Computed values

formula & system & method & remark & result \\
\hline
the gas-phase abstraction RhCl3 + H → RhCl2 + HCl & - & ωB97M-V//ωB97X-D3(BJ) & this method missed its lab check on activation energies; a ground state's spin is unsure & doublet TS enthalpy relative to isolated reactants (T = 298 K) -198.6 kJ/mol \\
gas-phase reaction Te(NEtMe)2 + NH3 → Te(NH2)(NEtMe) + HNEtMe & - & ωB97M(2)//PBE0-D3(BJ) & not checked against measurements; the barrier from the reactants' complex may be much higher & ΔH^‡ at 298 K for one step, referenced to isolated reactants 77.5 kJ/mol \\
gas-phase reaction SbI3 + H2O → SbI2(OH) + HI & - & r2SCAN-D4//PBE0-D3(BJ) & not checked against measurements; the saddle lies below the separated products; the barrier from the reactants' complex may be much higher & ΔH^‡ at 298 K for one step, referenced to isolated reactants 50.8 kJ/mol \\
gas-phase reaction InH2(NEt2) → InH + HNEt2 & - & PBE0-D3(BJ) & not checked against measurements & single-step enthalpy barrier at 298 K 180.6 kJ/mol; entropy of activation at 298 K and 1 bar (one step) -1 J/(mol K) \\
gas-phase reaction CH2CCHC(CH2)OH → CH2CCHCCH + H2O & - & optB88-vdW//PBE0-D3(BJ) & the same calculation in ωB97M-V missed its lab check on main-group barriers & single-step activation enthalpy at 298 K 274.2 kJ/mol \\
gas-phase reaction HfI4 + SiH(OSiH3)3 → Hf(Si(OSiH3)3)I3 + HI & second reactant: a molecular model of a hydride; surface modeled: silica & PW6B95-D3(BJ)//ωB97X-D3(BJ) & not checked against measurements; the saddle lies below the separated products; another of the model's groups binds in the highest saddle, which may lie too low & H(TS) − H(separated reactants) at 298 K on the singlet (S = 0) surface 161.2 kJ/mol \\
gas-phase reaction SnF4 + H2O → SnF3(OH) + HF & - & PBE0-D3(BJ) & not checked against measurements; the saddle lies below the separated products; the reactants first form a complex; the barrier from the reactants' complex may be much higher & ΔH^‡ at 298 K for one step, referenced to isolated reactants -8.0 kJ/mol; S(TS) − ΣS(separated reactants) at 298 K and 1 bar, one step -135 J/(mol K) \\
gas-phase protolysis Si(CH3)3(N(CH3)2) + CH3OH → Si(CH3)3(OCH3) + HN(CH3)2 & - & r2SCAN-D4//ωB97X-D3(BJ) & the same calculation in ωB97M-V missed its lab check on activation energies & H(TS) − H(separated reactants) at 298 K on the singlet (S = 0) surface 62.0 kJ/mol \\
gas-phase reaction Hf(CH3O)(MeCp)2(CH3) + SiH3OH → Hf(OSiH3)(CH3O)(MeCp)(CH3) + MeCpH & second reactant: a molecular model of a lone silanol, in its smallest model; surface modeled: silica; MeCpH: 1-methylcyclopentadiene & r2SCAN-D4//ωB97X-D3(BJ) & not checked against measurements & H(TS) − H(separated reactants) at 298 K on the singlet (S = 0) surface 32.1 kJ/mol \\
gas-phase reaction SbH2Et → SbH + C2H6 & - & ωB97M(2)//PBE0-D3(BJ) & not checked against measurements; the products need a change of spin & single-step enthalpy barrier at 298 K 180.0 kJ/mol \\
gas-phase reaction HF + SiCl(OSiH3)3 → HCl + SiF(OSiH3)3 & second reactant: a molecular model of a chloride; surface modeled: silica & PBE0-D3(BJ)//ωB97X-D3(BJ) & not checked against measurements & H(TS) − H(separated reactants) at 298 K on the singlet (S = 0) surface 104.0 kJ/mol \\
the gas-phase reaction SiCl4 + H2S → SiCl3(SH) + HCl & - & CCSD(T)//PBE0-D3(BJ) & not checked against measurements; the barrier from the reactants' complex may be much higher & ΔH^‡ at 298 K for one step, referenced to isolated reactants 169.1 kJ/mol \\
homogeneous gas reaction MoOF$_{4}$ + N$_{2}$H$_{4}$ → Mo(NH$_{2}$NH)(OH)F$_{4}$ (addition route) & - & PBE0-D3(BJ)//ωB97X-D3(BJ) & not checked against measurements & H(TS) − H(separated reactants) at 298 K on the singlet (S = 0) surface 48.1 kJ/mol \\
SiCl$_{4}$ + SiH$_{4}$ → SiHCl$_{3}$ + SiH$_{3}$Cl (gas-phase ligand exchange) & - & r2SCAN-D4//ωB97X-D3(BJ) & not checked against measurements & H(TS) − H(separated reactants) at 298 K on the singlet (S = 0) surface 176.7 kJ/mol \\
oxidative addition Co(CO)$_{3}$(g) + H$_{2}$O(g) → CoH(OH)(CO)$_{3}$(g) & - & CCSD(T)//ωB97X-D3(BJ) & the same calculation in ωB97M-V missed its lab check on activation energies; a large T1 diagnostic; its basis overbinds saddles with such heavy atoms, so the barrier is probably too low & doublet TS enthalpy relative to isolated reactants (T = 298 K) 67.9 kJ/mol \\
the gas-phase reaction vtms → SiH(CH3)3 + C2H2 & vtms: vinyltrimethylsilane, SiC5H12 & ωB97M(2)//PBE0-D3(BJ) & the same calculation in ωB97M-V missed its lab check on main-group barriers & single-step activation enthalpy at 298 K 378.6 kJ/mol \\
gas-phase reaction ZnCl(NEtMe) → ZnHCl + MeN=CHMe & - & CCSD(T)//PBE0-D3(BJ) & not checked against measurements & single-step enthalpy barrier at 298 K 168.3 kJ/mol \\
gas-phase reaction TiH4 + H2O → TiH3(OH) + H2 & - & CCSD(T)//PBE0-D3(BJ) & not checked against measurements; the reactants first form a complex; the barrier from the reactants' complex may be much higher & ΔH^‡ at 298 K for one step, referenced to isolated reactants -60.2 kJ/mol \\
gas-phase reaction BaEt2 → BaHEt + C2H4 & - & ωB97M-V//PBE0-D3(BJ) & not checked against measurements; the saddle lies below the separated products & single-step enthalpy barrier at 298 K 76.2 kJ/mol; single-step barrier height in Gibbs free energy at 298 K and 1 bar 76 kJ/mol; single-step barrier height in Gibbs free energy at 500 K and 1 bar 76 kJ/mol; single-step barrier height in Gibbs free energy at 700 K and 1 bar 75 kJ/mol \\
gas-phase reaction AlH(CH3)F → Al(CH3) + HF & - & r2SCAN+rVV10//PBE0-D3(BJ) & the same calculation in ωB97M-V missed its lab check on main-group barriers; the saddle lies below the separated products & single-step activation enthalpy at 298 K 317.1 kJ/mol \\
gas-phase reaction SiPh(OMe)3 → SiHPh(OMe)2 + HCHO & - & r2SCAN-D4//PBE0-D3(BJ) & not checked against measurements & single-step enthalpy barrier at 298 K 289.7 kJ/mol \\
gas-phase reaction SiCl3(NEtMe) → SiHCl3 + MeN=CHMe & - & r2SCAN-D4//PBE0-D3(BJ) & not checked against measurements & single-step enthalpy barrier at 298 K 264.1 kJ/mol \\
gas-phase reaction Ru(tmm)(CO)2 + Si(OH)(NH2)3 → RuH(OSi(NH2)3)(tmm)(CO)2 & second reactant: a molecular model of a silanol on nitride; surface modeled: silicon nitride; tmm: trimethylenemethane & ωB97M-V//ωB97X-D3(BJ) & not checked against measurements; the saddle lies below the product & H(TS) − H(separated reactants) at 298 K on the singlet (S = 0) surface 85.9 kJ/mol \\
gas-phase reaction B(nPr)Cl2 → BHCl2 + propene & - & PBE0-D3(BJ) & the same calculation in ωB97M-V missed its lab check & single-step enthalpy barrier at 298 K 151.5 kJ/mol; entropy of activation at 298 K and 1 bar (one step) -11 J/(mol K) \\